First-principles data

* surface reaction CH2C(C)OH_ads → CHC(C)OH_ads + H_ads on single-crystal Ir(100): RPBE//rev-vdW-DF2 (remark: not checked against measurements) reaction energy (each species adsorbed separately) -0.20 eV